Simulation summary

Task: estimate the r2SCAN result for Mn at the vanadium position in A15 V3Ge (space group Pm-3n) (1/24 substitution).
Answer: a 4.722 Å, doped-site bond distance d_avg, averaged over the 14 nearest neighbours 2.728 Å and atomic volume change ΔΩ/Ω_0 -0.892 %